Calculated properties

When monoclinic CaSnI4 (space group #10) is calculated with r²SCAN+rVV10 shifted to the HSE06 gap, the photon energy at which the direct absorption coefficient reaches 1 μm⁻¹ is 3.23 eV, the theoretical absorption edge offset above Eg is 0.20 eV, the photon energy at which the direct absorption coefficient reaches 10 μm⁻¹ is 3.51 eV, the direct optical absorption coefficient α at λ = 589 nm is 0.00 per μm and the ideal solar cell efficiency η (thickness L = 0.5 μm, direct absorption) is 2.5 %. When monoclinic RbPtPb (space group #12) is calculated with r²SCAN, the mean Bader effective charge QB of Rb is 0.74 e, the mean Bader effective charge QB of Pt is -0.79 e and the mean Bader effective charge QB of Pb is 0.05 e. When monoclinic HfV2Ni4As4 (space group #6) is calculated with HSE06, the theoretical bandgap is 0.00 eV. When triclinic Ag7CoF12 (space group #2) is calculated with r²SCAN+U, the theoretical bandgap is 0.24 eV. When cubic ScNiPdAl (space group #216) is calculated with r²SCAN, the shear modulus G is 50.9 GPa, the elastic modulus is 137 GPa, the Poisson's ratio σ is 0.34, the ρ_calc is 6.64 g/cm^3, the bulk modulus B is 143 GPa and the elastic anisotropy index Aᵁ is 0.36. When TlAg3F7 (space group Cm) is calculated with r²SCAN, the V/N is 14.9 Å3/atom. We ran r²SCAN+rVV10 on monoclinic Sb2As (space group #12) and found that its K0 is 44 GPa. We ran r²SCAN+U on monoclinic CaV(AsO4)2 (space group #12) and found that its enthalpy of formation is -2.10 eV/atom. We ran r²SCAN on rhombohedral Pd4Ga3Si (space group #146) and found that its enthalpy of formation is -0.61 eV/atom. When monoclinic La2YScO6 (space group #14) is calculated with r²SCAN + spin-orbit coupling, the hole-band spin splitting is 0.00 meV, the linear spin-splitting coefficient for holes is 0.00 eV Å, the CB spin splitting is 0.00 meV and the conduction band spin splitting parameter αc is 0.00 eV Å. We ran r²SCAN+rVV10 on hexagonal Rb3P (trirubidium phosphide) (space group #194) and found that its basal-plane hole effective mass is 2.3 m0 and its m*h,∥c is 3.4 m0. We ran r²SCAN+rVV10 shifted to the HSE06 gap on monoclinic C4H4CoN2O6V2 (space group #15) and found that its photon energy at which the direct absorption coefficient reaches 1 μm⁻¹ is 3.07 eV, its theoretical absorption edge offset above Eg is 0.09 eV, its photon energy at which the direct absorption coefficient reaches 10 μm⁻¹ is 3.35 eV, its direct optical absorption coefficient α at λ = 589 nm is 0.00 per μm and its ideal solar cell efficiency η (thickness L = 0.5 μm, direct absorption) is 3.7 %. When orthorhombic HfPd6In5 (space group #65) is calculated with r²SCAN, the R at λ = 450 nm is 50 %, the R at λ = 550 nm is 53 %, the R at λ = 633 nm is 54 % and the R at λ = 650 nm is 55 %. We ran r²SCAN+U on cubic InUF6 (space group #225) and found that its magnetization M is 0.00 μ_B/atom. When hexagonal Ti6SiAs2 (space group #189) is calculated with r²SCAN, the number of electrons in occupied 4p states per As atom is 3.9 and the arsenic 4p band centre (filled states only, Fermi level at zero) is -4.33 eV. We ran r²SCAN on rhombohedral MgPt6Ga8 (space group #148) and found that its theoretical bandgap is 0.00 eV. We ran r²SCAN on orthorhombic MgTeO4 (space group #60) and found that its nearest-neighbour Te–O distance is 1.84 angstrom and its nearest-neighbour Mg–O distance is 2.11 angstrom. When rhombohedral Ca2Zn15In2 (space group #166) is calculated with r²SCAN (remark: metallic, and in good metals electrons carry most of the heat), the B/G is 1.60, the longitudinal sound velocity is 4.53 km s⁻¹, the transverse sound velocity is 2.65 km s⁻¹, the Debye sound velocity vD is 2.93 km s⁻¹, the Debye temperature is 341 K and the κ_min is 0.83 W m⁻¹ K⁻¹. When Bi2CdPtO6 (space group R3) is calculated with r²SCAN, the nearest-neighbour Pt–O distance is 2.00 angstrom, the nearest-neighbour Cd–O distance is 2.19 angstrom and the nearest-neighbour Bi–O distance is 2.32 angstrom. When HfRu3Al2 (space group P4/mmm) is calculated with r²SCAN, the PDOS(EF) of hafnium 5d orbitals per eV per atom of Hf is 0.22, the PDOS(EF) of ruthenium 4d orbitals per eV per atom of Ru is 0.96 and the PDOS(EF) of aluminum 3p orbitals per eV per atom of Al is 0.20. We ran r²SCAN on BaRu4Ge4 (space group I4/m) and found that its number of electrons in occupied 4p states per Ge atom is 2.8 and its germanium 4p band centre (filled states only, Fermi level at zero) is -3.70 eV. When hexagonal MoFeGa (space group #189) is calculated with r²SCAN, the number of electrons in occupied 4d states per Mo atom is 5.4, the molybdenum 4d band centre (filled states only, Fermi level at zero) is -2.63 eV, the number of electrons in occupied 3d states per Fe atom is 6.7, the iron 3d band centre (filled states only, Fermi level at zero) is -2.61 eV, the number of electrons in occupied 4s states per Ga atom is 1.1 and the gallium 4s band centre (filled states only, Fermi level at zero) is -7.64 eV. We ran r²SCAN on orthorhombic GdGaO3 (gadolinium orthogallate) (space group #62) and found that its electron band mass is 0.54 m0. We ran r²SCAN on tetragonal Sc2Rh4Ir2C (space group #139) and found that its V/N is 14.0 Å3/atom.